According to r2SCAN ΔSCF, a Zn atom (neighbours O at 1.93, 2.06, 2.08 and 2.10 Å; H at 1.68 Å; nearest metal Ga at 2.96 Å; 1.68 Å from the defect) at an O vacancy holding one H (charge -1; as H on metal; the missing O was bonded to 2 Ga and 1 Zn; nearest metals Ga at 1.5 Å, Ga at 1.5 Å, Zn at 2.1 Å, Zn at 3.5 Å and Zn at 3.6 Å) in amorphous In-Ga-Zn-O (In:Ga:Zn = 1:4:1) (remark: not checked against measurements; a learned potential made the glass; metals trap two of the electrons, and in HSE06 such forms are almost never as stable as charge +1; without the cell's charged background, about 0.2 eV higher per unit of positive charge) has a core-level Zn 2p binding-energy shift (relative to its element's mean in the defect-free film) of -0.61 eV.
At the r2SCAN ΔSCF level, a Zn atom (neighbours O at 1.89, 1.95, 2.09 and 2.14 Å; nearest metal Zn at 2.73 Å) in amorphous In-Ga-Zn oxide (In:Ga:Zn = 1:1:4) (defect-free, quenched sample 5) (remark: not checked against measurements; a learned potential made the glass) shows a core-level Zn 2p binding-energy shift (relative to its element's mean in the defect-free film) of 0.29 eV.